First-principles data

When Cu1 Rh2 Zr1 [P4/mmm] is calculated with hybrid DFT (HSE06), the C13 is 160.2 GPa, the C33 is 289.2 GPa, the C44 is 102.4 GPa, the νH is 0.305, the vL (polycrystal) is 5.569 km s⁻¹ and the speed of sound (shear waves, polycrystal) is 2.950 km s⁻¹. When Al1 Au1 Sr2 [R3m] is calculated with DFT-PBEsol, the C13 is 13.74 GPa, the C33 is 21.00 GPa, the C44 is 5.83 GPa, the νH is 0.314, the vL (polycrystal) is 2.701 km s⁻¹ and the speed of sound (shear waves, polycrystal) is 1.407 km s⁻¹. We ran DFT-PBEsol on Bi1 Lu2 Te1 [R-3m] and found that its C13 is 53.09 GPa, its C33 is 92.53 GPa, its C44 is 57.20 GPa, its νH is 0.276, its vL (polycrystal) is 3.304 km s⁻¹ and its speed of sound (shear waves, polycrystal) is 1.839 km s⁻¹. When As1 Ba1 H1 Zn1 [P4/nmm] is calculated with hybrid DFT (HSE06), the C13 is 28.66 GPa, the C33 is 55.24 GPa, the C44 is 31.80 GPa, the νH is 0.235, the vL (polycrystal) is 3.899 km s⁻¹ and the speed of sound (shear waves, polycrystal) is 2.294 km s⁻¹.